First-principles data

Task: estimate the r2SCAN+rVV10 result for CaNb₂N₄ (#7).
Answer: volume per atom 13.8 Å^3/atom

Task: estimate the r2SCAN+rVV10 result for beta-PtO2 (Pnnm).
Answer: volume per atom 10.6 Å^3/atom